According to DFT-r2SCAN, Al13Au9Ca4 in P-6m2 has a density of states at the Fermi energy of 0.34 per eV per atom.
According to DFT-r2SCAN, CrTa5W4 in P4/mmm has a density of states at the Fermi energy of 0.75 per eV per atom.
At the DFT-r2SCAN level, Ag2IrMg8 in C2/m shows a density of states at the Fermi energy of 0.34 per eV per atom.
According to DFT-r2SCAN, MgRuPtSn in Pmmm has a density of states at the Fermi energy of 0.31 per eV per atom.
According to r2SCAN+rVV10, Au2Br6Ru in C2/c has a density of states at the Fermi energy of 0.24 per eV per atom.
According to DFT-r2SCAN, Au3Ca2Ge2 in C2/m has a density of states at the Fermi energy of 0.31 per eV per atom.
At the r2SCAN+rVV10 level, BRuSr in P4/nmm shows a density of states at the Fermi energy of 0.58 per eV per atom.
According to DFT-r2SCAN, Hf7Co3 in P63mc has a density of states at the Fermi energy of 0.92 per eV per atom.
According to DFT-r2SCAN, ScMnCoB2 in I-4m2 has a density of states at the Fermi energy of 0.42 per eV per atom.
At the DFT-r2SCAN level, Ta6W in R-3 shows a density of states at the Fermi energy of 1.04 per eV per atom.
At the DFT-r2SCAN level, Ta4GeB in P4/mcc shows a density of states at the Fermi energy of 0.35 per eV per atom.
According to DFT-r2SCAN, CuPt4Sb3Sr2 in P-4m2 has a density of states at the Fermi energy of 0.38 per eV per atom.
According to DFT-r2SCAN, LaPd15Bi4 in P4/mmm has a density of states at the Fermi energy of 0.53 per eV per atom.
At the DFT-r2SCAN level, Au4NiZn5 in P4/mmm shows a density of states at the Fermi energy of 0.29 per eV per atom.
According to DFT-r2SCAN, BPt3SrZn in P6/mmm has a density of states at the Fermi energy of 0.28 per eV per atom.
According to r2SCAN+rVV10, PdPS4 in P-1 has a density of states at the Fermi energy of 0.57 per eV per atom.
According to DFT-r2SCAN, AlCCrMn in P-3m1 has a density of states at the Fermi energy of 0.41 per eV per atom.
At the DFT-r2SCAN level, FeNaSe3V in P2_1/m shows a density of states at the Fermi energy of 0.17 per eV per atom.
According to DFT-r2SCAN, Ca2CuGa3 in Cm has a density of states at the Fermi energy of 0.48 per eV per atom.
At the DFT-r2SCAN level, Y6CSe5 in C2/m shows a density of states at the Fermi energy of 0.40 per eV per atom.
According to DFT-r2SCAN, Pd6AuZn5 in Immm has a density of states at the Fermi energy of 0.21 per eV per atom.
According to DFT-r2SCAN, Ni6Pt6Y in Immm has a density of states at the Fermi energy of 0.75 per eV per atom.
At the DFT-r2SCAN level, Zr5Ti2In5 in C2/m shows a density of states at the Fermi energy of 0.48 per eV per atom.
At the DFT-r2SCAN level, HfSnTi in P4/nmm shows a density of states at the Fermi energy of 0.49 per eV per atom.
At the DFT-r2SCAN level, Ag14InGa in Amm2 shows a density of states at the Fermi energy of 0.29 per eV per atom.
At the DFT-r2SCAN level, Co3V in P6_3/mmc shows a density of states at the Fermi energy of 0.73 per eV per atom.
According to r2SCAN+rVV10, CoSeTe in P3m1 has a density of states at the Fermi energy of 0.48 per eV per atom.
According to DFT-r2SCAN, CuPdZn6 in C2/m has a density of states at the Fermi energy of 0.23 per eV per atom.
At the DFT-r2SCAN level, InMg2Sc in Amm2 shows a density of states at the Fermi energy of 0.42 per eV per atom.
At the DFT-r2SCAN level, SbScTi in P4/nmm shows a density of states at the Fermi energy of 0.73 per eV per atom.
At the DFT-r2SCAN level, Ca3PtSi3 in C2/m shows a density of states at the Fermi energy of 0.29 per eV per atom.
At the DFT-r2SCAN level, N2SbSc4Sn in P-6m2 shows a density of states at the Fermi energy of 0.52 per eV per atom.